Computed values

NbMoN2 (space group P-3m1, trigonal) by DFT-r2SCAN -> density of states within about 0.2 eV of the Fermi energy 0.392 states/eV per atom, mean magnitude of the group velocity on the Fermi surface 6.035 10⁵ m/s